DFT results

When O substituting for As at the Ga core of a 30° Shockley partial in GaAs [No. 216] (Burgers vector 1/6⟨112⟩, line along ⟨110⟩, glide plane (111), core structure: glide set, with its core atoms paired along the line, one defect per 16.0 Å of line) is calculated with r2SCAN (remark: not checked against measurements; includes the potential of a charged line, which depends on the cell), the ε(+1/-1) − E_VBM,bulk at the core is 0.78 eV. We ran r2SCAN on the N monovacancy at a mixed-type threading dislocation (b = a + c) in AlN [No. 186] (Burgers vector 1/3⟨11-23⟩, line along [0001], glide plane (1-100), lowest core structure found, one defect per 10.0 Å of line) (remark: not checked against measurements) and found that its bulk defect level (+2/+1) above E_v is 0.39 eV, its bulk defect level (+1/0) above E_v is 3.60 eV, its bulk defect level (0/-1) above E_v is 4.27 eV and its bulk defect level (-1/-2) above E_v is 4.64 eV. When the Si vacancy at the Si core of the Frank partial of vacancy type in SiC [No. 186] (4H polytype, Burgers vector 1/4[0001], line along ⟨11-20⟩, fault plane (0001), lowest core structure found, one defect per 12.3 Å of line) is calculated with r2SCAN (remark: not checked against measurements; a neighbour fills the vacancy at the core or in the bulk), the bulk defect level (-2/-3) above E_v is 2.33 eV. When As substituting for N at an a-type threading edge dislocation (TED) in GaN [No. 186] (Burgers vector 1/3⟨11-20⟩, line along [0001], glide plane (1-100), core structure: 5/7 ring, one defect per 10.4 Å of line) is calculated with r2SCAN (remark: not checked against measurements), the ε(+2/+1) − E_VBM,bulk at the core is 1.18 eV, the ε(+1/0) − E_VBM,bulk at the core is 1.51 eV and the bulk defect level (+1/0) above E_v is 0.07 eV. When Rh_Si at a Lomer edge dislocation in Si [No. 227] (Burgers vector 1/2⟨110⟩, line along ⟨110⟩, glide plane (001), core structure: 5/7 ring, one defect per 15.4 Å of line) is calculated with r2SCAN (remark: not checked against measurements; the crystal between the cell's cores is strongly sheared), the bulk defect level (+1/0) above E_v is 0.43 eV and the bulk defect level (0/-1) above E_v is 0.72 eV. When Mn on Ga's site at the P core of the 30° Shockley partial in GaP [F-43m] (Burgers vector 1/6⟨112⟩, line along ⟨110⟩, glide plane (111), core structure: glide set, with its core atoms paired along the line, one defect per 15.4 Å of line) is calculated with r2SCAN (remark: not checked against measurements), the bulk defect level (+1/0) above E_v is 0.01 eV and the bulk defect level (0/-1) above E_v is 0.26 eV. When interstitial H at the full screw dislocation core in Ge [No. 227] (Burgers vector 1/2⟨110⟩, line along ⟨110⟩, core structure: glide set, reconstructed with a double period, one defect per 16.1 Å of line) is calculated with r2SCAN (remark: not checked against measurements), the ε(+1/0) − E_VBM,bulk at the core is 0.09 eV and the bulk defect level (+1/-1) above E_v is 0.29 eV. When O substituting for C at the 90° Shockley partial in C [No. 227] (Burgers vector 1/6⟨112⟩, line along ⟨110⟩, glide plane (111), core structure: glide set, with the double-period reconstruction, one defect per 10.1 Å of line) is calculated with HSE06 on r2SCAN geometries (remark: not checked against measurements), the bulk defect level (0/-1) above E_v is 4.11 eV and the bulk defect level (-1/-2) above E_v is 5.13 eV.